r2SCAN gives K3Os4O12 in P4/mmm an enthalpy of formation of -1.35 eV atom⁻¹.

PBEsol gives Ti2MnRh5B2 in P4/mbm an enthalpy of formation of -0.61 eV atom⁻¹.

r2SCAN predicts that La₄Y₇Mg₇Cu₂ in P4mm (NM calculation) has an enthalpy of formation of -0.10 eV atom⁻¹.

r2SCAN gives LaFe2O6 in P-31m an enthalpy of formation of -2.06 eV atom⁻¹.

r2SCAN predicts that Mg₂ZnAs₂ in P3m1 has an enthalpy of formation of -0.60 eV atom⁻¹.

PBE gives Heusler Pd₂MnSb an enthalpy of formation of -0.29 eV atom⁻¹.

PBEsol gives Rb8Pd3Sb8 in C2/m an enthalpy of formation of -0.43 eV atom⁻¹.

PBE predicts that Bi₂O₃ (bismuth trioxide) in Cmc2₁ has an enthalpy of formation of -1.09 eV atom⁻¹. As measured, Bi2O3 (monoclinic, P21/c) has a formation enthalpy of -574 kJ/mol (298 K).

r2SCAN+rVV10 predicts that Si₃AsP₂ in P6̄2m has an enthalpy of formation of -0.13 eV atom⁻¹.

PBE gives monoclinic Cu₂SiS₃ an enthalpy of formation of -0.45 eV atom⁻¹.

r2SCAN+U predicts that BaCo₄SnO₇ in F4̄3m has an enthalpy of formation of -1.72 eV atom⁻¹.

r2SCAN predicts that AuAl in P2₁3 has an enthalpy of formation of -0.31 eV atom⁻¹. Experimentally, AuAl (β) has a formation enthalpy of -77.4 kJ/mol.